r2SCAN + Boltzmann transport with a constant relaxation time run on tetragonal CdHf (P4/nmm), r2SCAN-optimized geometry (remark: this method missed its lab check on Hall coefficients for a constant mean free path; a component's sign depends on the scattering that is assumed) finished: ordinary weak-field Hall coefficient at 295 K (negative if electron-like) (field along a) = 5.19 ×10⁻¹⁰ m³/C, ordinary weak-field Hall coefficient at 295 K (negative if electron-like) (field along c) = 0.194 ×10⁻¹⁰ m³/C, ordinary weak-field Hall coefficient at 295 K (negative if electron-like) (averaged over directions) = 3.52 ×10⁻¹⁰ m³/C
a collision-limit estimate on ωB97M-V//PBE0-D3(BJ) run on gas-phase reaction SnF2(OH)2 → SnF2(OH) + OH (remark: not checked against measurements) finished: log10 of an upper bound on the high-pressure rate constant in s⁻¹ (200 °C) = -21.5, log10 of an upper bound on the high-pressure rate constant in s⁻¹ (300 °C) = -14.6, log10 of an upper bound on the high-pressure rate constant in s⁻¹ (400 °C) = -9.8
r²SCAN run on an extra Sc atom in amorphous Si3N4, charge +1, mean over cells (remark: a learned potential made the glass; the guest binds to a flaw of the glass in some cells) finished: Bader charge of Sc (at the start of migration) = 1.90 e, net spin moment (at the start of migration) = 0 μB, distance from Sc to its nearest atom (at the start of migration) = 2.05 Å, strain energy of the glass (at the start of migration) = 4.36 eV
ωB97M(2)//PBE0-D3(BJ) run on the gas-phase reaction VI4 + H2O → VI3(OH) + HI (remark: not checked against measurements) finished: reaction enthalpy at 298 K = 36.6 kJ/mol
LAK on r2SCAN geometries run on amorphous In-Ga-Zn oxide (In:Ga:Zn = 1:1:2), Ga atom (neighbours O at 1.83, 1.85, 1.86 and 1.94 Å; nearest metal Zn at 2.87 Å; 4.58 Å from the defect) at an O vacancy (charge +1; the missing O was bonded to 1 In, 1 Ga and 2 Zn; nearest metals Zn at 1.8 Å, Ga at 1.9 Å, In at 2.2 Å, Zn at 2.4 Å and In at 3.4 Å) (remark: a learned potential made the glass; it may ionize in a larger cell; this form is never the stable one in HSE06) finished: net s spin on the atom (in its PAW sphere) = 0.006 electrons, net p spin on the atom (in its PAW sphere) = 0.004 electrons, net d spin on the atom (in its PAW sphere) = 0.000 electrons
HSE06 run on O vacancy near the amorphous HfO₂/amorphous InGaZn₄O₇ interface, at a depth of 6.7 Å in amorphous InGaZn₄O₇ from interface 1, with 2 Ga and 1 Zn nearest neighbors, E_F = E_VBM of a-InGaZn₄O₇, relative to molecular O₂ (remark: one site in one model; not checked against measurements) finished: formation energy (charge +1) = 1.82 eV, formation energy (charge 0) = 3.59 eV
r2SCAN+rVV10 run on AlMe2Cl adsorbed on Ir(111), with a quarter layer of O in fcc hollows (2×2), associative (non-dissociative) adsorption at 0.98 nm⁻² (remark: not checked against measurements; counts from the monomer, though the vapour can be largely dimers; at best metastable, as a reacted form is lower in r2SCAN+rVV10) finished: adsorption energy (negative if bound) = -2.19 eV
r²SCAN run on Ni at the Σ3(112)[11̄0] symmetric tilt GB in fcc Cu, substitutional solute on the Cu site, 3.19 atoms nm⁻² (remark: the solute's site lies off the boundary plane) finished: shortest Ni-Cu distance = 2.40 Å, Bader charge of the Ni solute = -0.11 e, expansion normal to the boundary, relative to the clean one = -0.02 Å
r²SCAN run on amorphous form of InGaZnO₄, O atom (bonded to 1 In and 3 Ga; 2.39 Å from the defect) at interstitial H (charge -1; as H on metal; nearest metals Ga at 1.6 Å, Ga at 2.6 Å, In at 2.7 Å, Zn at 2.9 Å and Ga at 3.0 Å) (remark: not checked against measurements; a learned potential made the glass; usually not the lowest form at this charge; without the cell's charged background, about 0.2 eV higher per unit of positive charge; with the core hole its sign may differ) finished: initial-state O 1s binding-energy shift (relative to its element's mean in the defect-free film) = -0.13 eV, initial-state O 1s binding-energy shift (relative to the same atom without the defect) = -0.58 eV
ωB97X-D3(BJ) run on gas-phase protolysis NiCp2 + CH3OH → Ni(CH3O)Cp + CpH finished: activation entropy at 298 K and 1 bar (from separated reactants, triplet path) = -141.5 J/(mol K), zero-point contribution to the activation enthalpy (from separated reactants, triplet path) = -8.4 kJ/mol
r2SCAN+rVV10 run on H₂O on an otherwise clean W(110) surface, associative (non-dissociative) adsorption at 0.88 nm⁻² finished: net Bader charge on the adsorbate = 0.01 e, work function change on adsorption = -0.57 eV
transition-state theory on r2SCAN-D4//PBE0-D3(BJ) run on gas-phase reaction Ta(nPr)Cl4 → TaHCl4 + propene (remark: not checked against measurements; the saddle lies below the separated products) finished: log10 of the high-pressure rate constant in s⁻¹ (200 °C) = 2.7, log10 of the high-pressure rate constant in s⁻¹ (300 °C) = 4.6, log10 of the high-pressure rate constant in s⁻¹ (400 °C) = 6.0
r²SCAN run on single interstitial Ru atom in a-Hf₄₁Si₁₁N₄₈, initial guess: largest voids, structure relaxed, mean across sites (remark: a learned potential made the glass) finished: Bader charge of Ru (at rest) = -0.99 e, Bader volume of Ru (at rest) = 21.5 Å³, magnetic moment of Ru (at rest) = 0.0 μB, distance from Ru to its nearest atom (at rest) = 2.18 Å
HSE06 run on O vacancy near the amorphous Al₂O₃/amorphous SiO₂ interface, at a depth of 4.5 Å in amorphous SiO₂ from interface 2, 2-fold coordinated by Si, E_F = E_VBM of a-Al₂O₃, relative to molecular O₂ (remark: one site in one model; not converged with the cell's size; not checked against measurements) finished: formation energy (charge +2) = -0.38 eV
LAK run on F_O in the TiN(001)/a-ZrO₂/TiN(001) stack, mixed Ti/Zr site (1 Ti, 3 Zr), 2.0 Å from the electrode's outermost plane at interface 1, 8.6×10¹³ cm⁻² (remark: one site in one model; includes another atom's leaving its site; includes a wider rearrangement of the stack; not checked against measurements) finished: formation energy at the electrode's Fermi level (against F2 molecules and O2 molecules) = -0.62 eV
r²SCAN run on rhombohedral aluminium oxide (Al₂O₃) (R3̄c), corundum phase, under uniaxial tensile stress in the [101̄1] direction finished: strain energy (at 13.9% tensile strain) = 149.1 meV/atom, strain energy (at 15% tensile strain) = 166.3 meV/atom, strain energy (at 16.2% tensile strain) = 186.2 meV/atom, strain energy (at 17.5% tensile strain) = 205.3 meV/atom
r²SCAN run on cubic cobalt disilicide (CoSi₂) (Fm3̄m), free-standing (100) nanofilm (thickness 0.44 nm), 3 atomic layers, Si-terminated on both sides, T = 300 K, transport along [011], projected onto atomic spheres finished: share of the ballistic conductance (layer 1 from the top, Si) = 23.2 %, share of the ballistic conductance (layer 2 from the top, Co) = 53.5 %
r2SCAN+rVV10//rev-vdW-DF2 run on CH₃O(a) → HCHO(a) + H(a) on RhAl(110)-Al/Rh (remark: the same calculation in rev-vdW-DF2 missed its lab check) finished: activation barrier from the adsorbed reactant = 0.94 eV
r²SCAN run on Ca/Ta co-substituted wurtzite GaN with cation-site fractions of 16.7% Ca and 8.33% Ta, no applied stress, one SQS realization with cell contents Ga₃₆Ca₈Ta₄N₄₈ (remark: the same calculation in r2SCAN+rVV10 missed its lab check) finished: optical permittivity perpendicular to c = 5.75, optical permittivity along c = 5.85
scalar-relativistic LDA run on an isolated pair of neutral O and Mo atoms, lowest electronic state found, spin-unrestricted (remark: unlike r2SCAN's) finished: net number of unpaired spins (0.15 Å apart) = 0.00, net number of unpaired spins (0.8 Å apart) = 0.00, net number of unpaired spins (1.5 Å apart) = 2
B2GP-PLYP-D3(BJ)//ωB97X-D3(BJ) run on gas-phase DEA reaction RuO₂Br + e⁻ → RuOBr⁻ + O (remark: not checked against measurements) finished: thermochemical threshold energy at 0 K = 3.04 eV
harmonic transition-state theory on optB88-vdW//rev-vdW-DF2 run on SiBrI₂* → SiI₂* + Br* on the Si-terminated tetragonal WSi₂(112) surface (remark: the same calculation in rev-vdW-DF2 missed its lab check on barriers; a pose with a barely broken bond is lower; the saddle has no imaginary mode on a rigid slab) finished: log10 of the backward rate constant in s⁻¹ (300 °C, per site at unit coverages) = 6.6
PBEsol on r2SCAN+rVV10 geometries run on Zr in place of Hf at the 180° domain wall on (100) in polar orthorhombic (Pca21) Hf0.5Zr0.5O2, with the tetragonal pattern kept and the polar layers in register, cations ordered in planes that alternate along c, charge 0, defect at (0, 0, 0) of the non-polar parent's cell, one defect per 51 Å² of wall, wall moving with oxygen staying in its cation tetrahedron (remark: not checked against measurements; depends on the cell's width) finished: barrier for the same area of wall without the defect = 0.294 eV
harmonic transition-state theory on r2SCAN+rVV10//rev-vdW-DF2 run on Al(C₂H₅)Cl* → AlCl* + C₂H₅* on Al/Ni-terminated NiAl(110) (remark: the same calculation in rev-vdW-DF2 missed its lab check on barriers) finished: log10 of the forward rate constant in s⁻¹ (200 °C) = 5.3, log10 of the forward rate constant in s⁻¹ (300 °C) = 6.5, log10 of the forward rate constant in s⁻¹ (400 °C) = 7.3, log10 of the backward rate constant in s⁻¹ (300 °C, per site at unit coverages) = 11.7